Simulation summary

Within HSE06 on r2SCAN geometries, AlAs (F-43m) with Ge on 3.12% of the As sites (6.8×10²⁰ cm⁻³) (periodic array of neutral dopants, at the undoped r2SCAN lattice, no spin-orbit coupling) (remark: not checked against measurements) is found to have a mean energy of the minority-spin Ge p level in the valence band (above the valence band edge) of -0.520 eV, a bottom of the minority-spin Ge p level in the valence band (above the valence band edge) of -0.52 eV, a top of the minority-spin Ge p level in the valence band (above the valence band edge) of -0.52 eV, a filling of the minority-spin Ge p level in the valence band of 100 % and a share on Ge of the minority-spin Ge p level in the valence band of 31 %.